Q: What does DFT (r2SCAN) give for Ti8Ni3Ru (P4/mmm)?
A: The plasma frequency is 3.87 eV, the rms Fermi velocity is 3.42 ×10⁵ m/s, the resistivity times mean free path is 11.7 ×10⁻¹⁶ Ω m², the lowest plasma frequency is 2.67 eV, the highest plasma frequency is 4.35 eV and the resistivity times mean free path along best axis is 9.26 ×10⁻¹⁶ Ω m².

Task: estimate the DFT (r2SCAN) result for tetragonal Sc3Rh2Pd (P4/mmm).
Answer: plasma frequency 4.92 eV, rms Fermi velocity 6.15 ×10⁵ m/s, resistivity times mean free path 13.2 ×10⁻¹⁶ Ω m², lowest plasma frequency 3.91 eV, highest plasma frequency 6.47 eV and resistivity times mean free path along best axis 8.60 ×10⁻¹⁶ Ω m²

Task: estimate the DFT (r2SCAN) result for orthorhombic TaNiPd2 (Pmmn).
Answer: plasma frequency 3.86 eV, rms Fermi velocity 4.02 ×10⁵ m/s, resistivity times mean free path 14.6 ×10⁻¹⁶ Ω m², lowest plasma frequency 3.14 eV, highest plasma frequency 4.18 eV and resistivity times mean free path along best axis 11.6 ×10⁻¹⁶ Ω m²

Task: estimate the DFT (r2SCAN) result for AgZn6Ga8 (R-3).
Answer: plasma frequency 6.29 eV, rms Fermi velocity 8.93 ×10⁵ m/s, resistivity times mean free path 11.9 ×10⁻¹⁶ Ω m², lowest plasma frequency 6.23 eV, highest plasma frequency 6.41 eV and resistivity times mean free path along best axis 11.6 ×10⁻¹⁶ Ω m²

Task: estimate the DFT (r2SCAN) result for monoclinic CoRhPd4 (C2/m).
Answer: plasma frequency 4.92 eV, rms Fermi velocity 3.90 ×10⁵ m/s, resistivity times mean free path 10.6 ×10⁻¹⁶ Ω m², lowest plasma frequency 4.37 eV, highest plasma frequency 5.78 eV and resistivity times mean free path along best axis 6.99 ×10⁻¹⁶ Ω m²

Q: What does DFT (r2SCAN) give for tetragonal ScHfRu2 (P4/mmm)?
A: The plasma frequency is 5.96 eV, the rms Fermi velocity is 7.42 ×10⁵ m/s, the resistivity times mean free path is 10.8 ×10⁻¹⁶ Ω m², the lowest plasma frequency is 5.87 eV, the highest plasma frequency is 6.01 eV and the resistivity times mean free path along best axis is 10.6 ×10⁻¹⁶ Ω m².

Task: estimate the r2SCAN+U result for CaFe2O4-type NaTi2O4.
Answer: plasma frequency 1.66 eV, rms Fermi velocity 2.71 ×10⁵ m/s, resistivity times mean free path 48.0 ×10⁻¹⁶ Ω m², lowest plasma frequency 0.18 eV, highest plasma frequency 2.87 eV and resistivity times mean free path along best axis 16.1 ×10⁻¹⁶ Ω m²

Task: estimate the DFT (r2SCAN) result for orthorhombic Zr6Rh5Ir (Immm).
Answer: plasma frequency 4.50 eV, rms Fermi velocity 4.15 ×10⁵ m/s, resistivity times mean free path 10.7 ×10⁻¹⁶ Ω m², lowest plasma frequency 3.87 eV, highest plasma frequency 5.26 eV and resistivity times mean free path along best axis 8.02 ×10⁻¹⁶ Ω m²

Task: estimate the DFT (r2SCAN) result for Ba3In9Sn2 (Immm).
Answer: plasma frequency 3.53 eV, rms Fermi velocity 6.01 ×10⁵ m/s, resistivity times mean free path 25.8 ×10⁻¹⁶ Ω m², lowest plasma frequency 3.42 eV, highest plasma frequency 3.61 eV and resistivity times mean free path along best axis 24.5 ×10⁻¹⁶ Ω m²

Q: What does DFT (r2SCAN) give for tetragonal ScTiIn2 (P4/mmm)?
A: The plasma frequency is 3.68 eV, the rms Fermi velocity is 6.37 ×10⁵ m/s, the resistivity times mean free path is 24.2 ×10⁻¹⁶ Ω m², the lowest plasma frequency is 1.75 eV, the highest plasma frequency is 4.33 eV and the resistivity times mean free path along best axis is 18.1 ×10⁻¹⁶ Ω m².

Q: What does DFT (r2SCAN) give for monoclinic Mg2Ag5 (C2/c)?
A: The plasma frequency is 7.16 eV, the rms Fermi velocity is 11.4 ×10⁵ m/s, the resistivity times mean free path is 11.5 ×10⁻¹⁶ Ω m², the lowest plasma frequency is 6.13 eV, the highest plasma frequency is 7.79 eV and the resistivity times mean free path along best axis is 9.88 ×10⁻¹⁶ Ω m².

Task: estimate the DFT (r2SCAN) result for hexagonal Nb4InSnC2 (P-6m2).
Answer: plasma frequency 4.55 eV, rms Fermi velocity 5.26 ×10⁵ m/s, resistivity times mean free path 13.5 ×10⁻¹⁶ Ω m², lowest plasma frequency 2.20 eV, highest plasma frequency 5.35 eV and resistivity times mean free path along best axis 10.0 ×10⁻¹⁶ Ω m²

Task: estimate the DFT (r2SCAN) result for orthorhombic HfNiPd (Amm2).
Answer: plasma frequency 3.59 eV, rms Fermi velocity 4.10 ×10⁵ m/s, resistivity times mean free path 18.9 ×10⁻¹⁶ Ω m², lowest plasma frequency 1.99 eV, highest plasma frequency 4.34 eV and resistivity times mean free path along best axis 12.9 ×10⁻¹⁶ Ω m²

Task: estimate the DFT (r2SCAN) result for monoclinic FeNiSi2 (Cm).
Answer: plasma frequency 2.69 eV, rms Fermi velocity 4.74 ×10⁵ m/s, resistivity times mean free path 34.8 ×10⁻¹⁶ Ω m², lowest plasma frequency 1.58 eV, highest plasma frequency 3.27 eV and resistivity times mean free path along best axis 25.2 ×10⁻¹⁶ Ω m²

Q: What does DFT (r2SCAN) give for orthorhombic Er5Co2Te2 (Cmcm)?
A: The plasma frequency is 1.99 eV, the rms Fermi velocity is 2.75 ×10⁵ m/s, the resistivity times mean free path is 37.3 ×10⁻¹⁶ Ω m², the lowest plasma frequency is 1.69 eV, the highest plasma frequency is 2.41 eV and the resistivity times mean free path along best axis is 27.2 ×10⁻¹⁶ Ω m².

Q: What does DFT (r2SCAN) give for monoclinic NbWMo4 (C2/m)?
A: The plasma frequency is 7.20 eV, the rms Fermi velocity is 8.31 ×10⁵ m/s, the resistivity times mean free path is 8.33 ×10⁻¹⁶ Ω m², the lowest plasma frequency is 6.93 eV, the highest plasma frequency is 7.33 eV and the resistivity times mean free path along best axis is 8.17 ×10⁻¹⁶ Ω m².

Task: estimate the DFT (r2SCAN) result for Zr2MnIr (P4/mmm).
Answer: plasma frequency 5.28 eV, rms Fermi velocity 4.84 ×10⁵ m/s, resistivity times mean free path 9.03 ×10⁻¹⁶ Ω m², lowest plasma frequency 5.19 eV, highest plasma frequency 5.45 eV and resistivity times mean free path along best axis 8.43 ×10⁻¹⁶ Ω m²

Q: What does DFT (r2SCAN) give for tetragonal Ca5Au2Bi (I4/mcm)?
A: The plasma frequency is 2.14 eV, the rms Fermi velocity is 3.29 ×10⁵ m/s, the resistivity times mean free path is 37.6 ×10⁻¹⁶ Ω m², the lowest plasma frequency is 2.06 eV, the highest plasma frequency is 2.17 eV and the resistivity times mean free path along best axis is 36.4 ×10⁻¹⁶ Ω m².

Q: What does DFT (r2SCAN) give for Y4FeGa12 (Im-3m)?
A: The plasma frequency is 4.06 eV, the rms Fermi velocity is 6.39 ×10⁵ m/s, the resistivity times mean free path is 20.4 ×10⁻¹⁶ Ω m² and the spin polarisation of current is -21 %.

Task: estimate the DFT (r2SCAN) result for orthorhombic Zr2Au4Al3 (Cmce).
Answer: plasma frequency 2.89 eV, rms Fermi velocity 3.37 ×10⁵ m/s, resistivity times mean free path 21.6 ×10⁻¹⁶ Ω m², lowest plasma frequency 1.96 eV, highest plasma frequency 3.44 eV and resistivity times mean free path along best axis 16.9 ×10⁻¹⁶ Ω m²

Task: estimate the DFT (r2SCAN) result for cubic ZnInGaSn (F-43m).
Answer: plasma frequency 9.68 eV, rms Fermi velocity 14.0 ×10⁵ m/s and resistivity times mean free path 7.74 ×10⁻¹⁶ Ω m²

Q: What does DFT (r2SCAN) give for La5Pb3Se (P63/mcm)?
A: The plasma frequency is 1.19 eV, the rms Fermi velocity is 1.99 ×10⁵ m/s, the resistivity times mean free path is 73.9 ×10⁻¹⁶ Ω m², the lowest plasma frequency is 1.00 eV, the highest plasma frequency is 1.51 eV and the resistivity times mean free path along best axis is 48.8 ×10⁻¹⁶ Ω m².

Q: What does DFT (r2SCAN) give for rhombohedral AgZn2Ga (R3m)?
A: The plasma frequency is 8.60 eV, the rms Fermi velocity is 12.8 ×10⁵ m/s, the resistivity times mean free path is 8.91 ×10⁻¹⁶ Ω m², the lowest plasma frequency is 8.08 eV, the highest plasma frequency is 8.85 eV and the resistivity times mean free path along best axis is 8.35 ×10⁻¹⁶ Ω m².

Q: What does DFT (r2SCAN) give for SrZrNi2As2 (P63/mmc)?
A: The plasma frequency is 3.14 eV, the rms Fermi velocity is 4.54 ×10⁵ m/s, the resistivity times mean free path is 23.8 ×10⁻¹⁶ Ω m², the lowest plasma frequency is 0.91 eV, the highest plasma frequency is 3.79 eV and the resistivity times mean free path along best axis is 16.5 ×10⁻¹⁶ Ω m².